DFT results

Intact adsorbed TaF5 on unpassivated silicon (100) in the p(2×2) tilted-dimer structure (adsorbate coverage of 0.85 per nm²) was studied in r²SCAN on r²SCAN+rVV10 geometries (remark: partly dissociated, with a bond stretched by over 18%), where its shift of the vacuum level by the adsorbate (relative to the adsorbate-free surface) equals 0.13 eV.
The adsorbed product of the step O-HfCl3* + H2 → O-HfHCl2* + HCl (earlier: HfCl4 binds at O-H and loses Cl as HCl) on (101)-oriented α-cristobalite SiO2 with a single-silanol surface concentration of 4.9 × 10¹⁴ cm⁻² (adsorbate coverage of 0.61 per nm²) was studied in r²SCAN on r²SCAN+rVV10 geometries (remark: the product may have lower forms), where its shift of the vacuum level by the adsorbate (relative to the adsorbate-free surface) equals 0.42 eV.
Reacted TiI4 (split into I3Ti (on Al and O) and I (on Al)) on clean α-Al2O3(0001) surface (adsorbate coverage of 0.73 per nm²) was studied in r²SCAN on r²SCAN+rVV10 geometries (remark: other products may be lower), where its shift of the vacuum level by the adsorbate (relative to the adsorbate-free surface) equals 0.55 eV.
Reacted CH2 (turned into CH3 (with H from the slab, on O)) on hydroxylated monoclinic HfO2(-111), with 2.3 terminal OH and 2.3 bridging OH per nm² (coverage 0.76 per nm²) was studied in r²SCAN on r²SCAN+rVV10 geometries (remark: other products may be lower), where its shift of the vacuum level by the adsorbate (relative to the adsorbate-free surface) equals -0.10 eV.
Within r²SCAN on r²SCAN+rVV10 geometries, intact adsorbed ZnEt2 on clean surface of InGaZnO4 in the amorphous phase (adsorbate coverage of 0.86 per nm²) (remark: one small patch, and a learned potential made the glass; at best metastable, as a reacted form is lower) is found to have a shift of the vacuum level by the adsorbate (relative to the adsorbate-free surface) of -0.70 eV.
Within r²SCAN on r²SCAN+rVV10 geometries, the adsorbed product of the step O-H* + HfCl4 → O-HfCl3* + HCl on (0001)-oriented 4H-SiC with a single OH attached to every outermost silicon atom (adsorbate coverage of 1.02 per nm²) (remark: an idealized termination; the product may have lower forms) is found to have a shift of the vacuum level by the adsorbate (relative to the adsorbate-free surface) of 1.32 eV.
Intact adsorbed SiH4 on adsorbate-free β-Si3N4(0001) (adsorbate coverage of 0.67 per nm²) was studied in r²SCAN on r²SCAN+rVV10 geometries (remark: the surface is metastable, as it has a lower form; at best metastable, as a reacted form is lower), where its shift of the vacuum level by the adsorbate (relative to the adsorbate-free surface) equals -0.35 eV.
Reacted hexafluoroacetylacetone (enol) (split into C5HF6O2 (on Ti) and H (on O)) on clean anatase TiO2(101) surface (adsorbate coverage of 0.86 per nm²) was studied in r²SCAN on r²SCAN+rVV10 geometries (remark: other products may be lower), where its shift of the vacuum level by the adsorbate (relative to the adsorbate-free surface) equals -0.06 eV.
The adsorbed product of the step O-H* + GaMe3 → O-GaMe2* + CH4 on hydroxylated wurtzite ZnO(0001), with 5.6 bridging OH per nm² (coverage 0.92 per nm²) was studied in r²SCAN on r²SCAN+rVV10 geometries (remark: the slab has an unscreened polarization field; the product may have lower forms), where its shift of the vacuum level by the adsorbate (relative to the adsorbate-free surface) equals 1.14 eV.